We ran PBEsol (partly with r2SCAN force constants) + T-matrix and Boltzmann transport on a F-for-P substitution (FP) in cubic BP (1×10²⁰ defects per cm³ in the -1 charge state, 1 unpaired spin each, F displaced from the lattice site, without phonon-carrier scattering) (remark: the same calculation in r2SCAN missed its lab check on dopants that give free carriers; leaves out scattering by the defect's spin or reorientation; from a small supercell, whose images affect the defect strongly) and found that its reduction of the lattice thermal conductivity at 300 K is 72 % and its added thermal resistivity at 300 K is 5.3 m K/kW.
When a Cr-for-Ga substitution (CrGa) in α-GaN (neutral charge state, spin moment 3 μB, defect density 1×10²⁰ cm⁻³, orientationally averaged) is calculated with r2SCAN + T-matrix and Boltzmann transport (remark: this method missed its lab check; leaves out scattering by the defect's spin or reorientation), the reduction of the lattice thermal conductivity at 300 K is 47 % and the added thermal resistivity at 300 K is 3.7 m K/kW.
We ran r2SCAN + T-matrix and Boltzmann transport on Fe on Al's site in zinc-blende AlP (space group F-43m) (neutral, 5 unpaired electrons, 1e20 defects/cm³) (remark: this method missed its lab check; leaves out scattering by the defect's spin or reorientation) and found that its reduction of the lattice thermal conductivity at 300 K is 39 % and its added thermal resistivity at 300 K is 6.1 m K/kW.
We ran r2SCAN + T-matrix and Boltzmann transport on Be on Ga's site in ZnInGaO4 (space group R3m) (ordered model, charge +1, no free-carrier scattering, 1e20 defects/cm³, averaged over directions) (remark: this method missed its lab check on dopants that give free carriers; the defect's scattering is probably a little low; the real, disordered material conducts heat much less well; probably a little high, from the phonon mesh) and found that its reduction of the lattice thermal conductivity at 300 K is 25 % and its added thermal resistivity at 300 K is 14 m K/kW.
We ran r2SCAN + T-matrix and Boltzmann transport on substitutional Nb (NbGe) in diamond-cubic Ge (space group Fd3̄m, cubic) (q = +1, Nb relaxed into a vacancy–Nb_i-like complex, phonon–electron scattering omitted, n_def = 1 × 10^20 cm^-3) (remark: this method missed its lab check on dopants that give free carriers; rough, as its electronic state depends on the k-points) and found that its reduction of the lattice thermal conductivity at 300 K is 52 % and its added thermal resistivity at 300 K is 18 m K/kW.
We ran PBEsol (partly with r2SCAN force constants) + T-matrix and Boltzmann transport on substitutional K (KSi) in diamond cubic Si (neutral, off-center K, 1 unpaired electron, defect concentration 1×10²⁰ cm⁻³) (remark: the same calculation in r2SCAN missed its lab check; leaves out scattering by the defect's spin or reorientation; from a small supercell, whose images affect the defect strongly; rough, as an atom is too loosely held to be harmonic; rough, as it relaxed to another structure than r2SCAN's; that move may be an artifact of one k-point; sensitive to a small gap between the defect's levels) and found that its reduction of the lattice thermal conductivity at 300 K is 71 %.
We ran r2SCAN + T-matrix and Boltzmann transport on interstitial Na in C (space group Fd-3m) (charge -1, no free-carrier scattering, 1e20 defects/cm³) (remark: this method missed its lab check on dopants that give free carriers) and found that its reduction of the lattice thermal conductivity at 300 K is 80 % and its added thermal resistivity at 300 K is 1.7 m K/kW.
We ran PBEsol (partly with r2SCAN force constants) + T-matrix and Boltzmann transport on Pt on Zn's site in wurtzite ZnO (space group P63mc) (neutral, 2 unpaired electrons, Pt relaxed off the site, 1e20 defects/cm³, averaged over directions) (remark: the same calculation in r2SCAN missed its lab check; leaves out scattering by the defect's spin or reorientation; sensitive to a small gap between the defect's levels) and found that its reduction of the lattice thermal conductivity at 300 K is 54 % and its added thermal resistivity at 300 K is 25 m K/kW.
We ran HSE06 (partly with r2SCAN force constants) + T-matrix and Boltzmann transport on a C-for-Se substitution (CSe) in zinc-blende ZnSe (space group F4̄3m, cubic) (-2 charge state, 1 × 10²⁰ defects per cm³, excluding phonon scattering by free carriers) (remark: the same calculation in r2SCAN missed its lab check on dopants that give free carriers; the defect's scattering is probably a little low) and found that its reduction of the lattice thermal conductivity at 300 K is 25 % and its added thermal resistivity at 300 K is 19 m K/kW.
We ran r2SCAN + T-matrix and Boltzmann transport on a Ta-for-Al substitution (TaAl) in alpha-Al₂O₃ (neutral charge state, spin moment 2 μB, defect density 1×10²⁰ cm⁻³, orientationally averaged) (remark: this method missed its lab check; leaves out scattering by the defect's spin or reorientation; may not be converged in the phonon mesh) and found that its reduction of the lattice thermal conductivity at 300 K is 39 % and its added thermal resistivity at 300 K is 16 m K/kW.
We ran PBEsol (partly with r2SCAN force constants) + T-matrix and Boltzmann transport on a Cl-for-O substitution (ClO) in α-Ga₂O₃ (charge state +1, free-carrier scattering neglected, defect concentration 1 × 10²⁰ cm⁻³, directionally averaged) (remark: the same calculation in r2SCAN missed its lab check on dopants that give free carriers; the defect's scattering is probably a little low) and found that its reduction of the lattice thermal conductivity at 300 K is 9.0 % and its added thermal resistivity at 300 K is 6.5 m K/kW.
We ran PBEsol (partly with r2SCAN force constants) + T-matrix and Boltzmann transport on a Li-for-C substitution (LiC) in 4H-SiC (4H, C(k) site, q = +1, off-center Li (vacancy-interstitial-like), no phonon-carrier scattering, n_def = 1×10²⁰ cm⁻³, orientational average) (remark: the same calculation in r2SCAN missed its lab check on dopants that give free carriers; the defect's scattering is probably a little low; from a small supercell, whose images affect the defect strongly; sensitive to a small gap between the defect's levels) and found that its reduction of the lattice thermal conductivity at 300 K is 70 % and its added thermal resistivity at 300 K is 5.6 m K/kW.